Simulation summary

gas-phase reaction Zn(OiPr)2 → ZnH(OiPr) + Me2CO
functional: transition-state theory on ωB97M(2)//PBE0-D3(BJ)
remark: not checked against measurements
log10(k∞/s⁻¹) at 200 °C: -2.7
log10(k∞/s⁻¹) at 300 °C: 0.1
log10(k∞/s⁻¹) at 400 °C: 2.0

gas-phase dissociation Hf(MeCp)2(OMe) → Hf(MeCp)(OMe) + MeCp
functional: r2SCAN-D4//ωB97X-D3(BJ)
remark: not checked against measurements
ΔE_diss(0 K): 4.34 eV